Calculated properties

formula & symmetry & case & method & remark & result \\
\hline
Ba4 Ge1 Si1 & R-3m, #166 & - & HLE17 & - & me* 0.81 m0 \\
germanium ditelluride & P21/c, #14 & at 1.5 GPa & r2SCAN+D3(BJ) & - & D(E) averaged from about 0.4 eV below to about 0.4 eV above EF 0.189 states/eV per atom \\
Ba1 O6 Sr2 W1 & C2/m, #12 & - & mTASK & - & directionally averaged hole effective mass (harmonic mean) 3.243 m0 \\
Y2VBiO8 & I-4m2 & - & DFT (r2SCAN) & doubtful & me* 1.28 m0 \\